We ran r2SCAN+U on Mn<sub>5</sub>Si<sub>3</sub>O<sub>12</sub> (I4<sub>1</sub>/a) and found that its mean field temperature is 44 K.